| crystal | symmetry | system | theory | remark | result |
|---|---|---|---|---|---|
| monoclinic Cd₂Hg₃S₂Se₃ | No. 8 | - | BLYP+D3 | doubtful: it includes the strain energy of another functional's geometry | energy of mixing ΔE_mix (reference states: Cd₅S₂Se₃ and Hg₅S₂Se₃, both in space group Cm) -3.015 meV atom⁻¹ |
| tetragonal Co₂AuS₄ | No. 141 | - | GAM | - | electronic density of states near the Fermi level (within about 0.4 eV) 0.530 states/eV per atom |
| trigonal TiSiC₂ (112̄0) | No. 156 | 8.1 Å slab | DFT (PBEsol) | - | E_vac − E_CBM 3.40 eV |
| Ti3Se4 | P63/m | Cl substituting for Se (4-fold site), 1 in 16 | vdW-DF2 | - | electronic density of states near the Fermi level (within about 0.4 eV) 0.695 states/eV per atom |
| rhombohedral BaSrZnAl | No. 160 | - | optB88-vdW | - | electronic density of states near the Fermi level (within about 0.4 eV) 0.972 states/eV per atom |
| trigonal Cs₂NaFeH₆ | No. 164 | - | DFT (PBEsol) | - | formation enthalpy -0.18 eV per atom |
| tetragonal LiBr | No. 136 | Te substituting for Br, 1-in-16 replacement | DFT (LDA) | doubtful: it includes the strain energy of another functional's geometry | energy of substitution 3.67 eV |
| fluorite-type NpH₂ | - | - | DFT (PBEsol) | not the ground state | net spin moment 1.29 μ_B/atom |
| monoclinic CaLa₃Ti₄O₁₂ | No. 6 | S substituting for O (site 7 of 8), 1-in-24 replacement | SevenNet-0 (machine-learned potential) | - | energy of substitution 3.73 eV |
| TaNb14Mo | P4/mmm | neutral Nb vacancy (site 5 of 5), 32-atom cell | DFT (r2SCAN) | - | electronic density of states near the Fermi level (within about 0.4 eV) 1.176 states/eV per atom |
| monoclinic Sc₅GeTe₅ | No. 12 | - | DFT (PBEsol) | - | cell volume per atom 25.4 A^3/atom |
| rhombohedral In₃Ga₂As₂Sb₃ (112̄0) | No. 160 | 6.6 Å slab | DFT (r2SCAN) | - | mean nearest-neighbour (NN) spacing 2.605 angstrom; film thickness measured between the outermost atomic centers 5.234 angstrom; smallest interatomic separation 2.414 angstrom |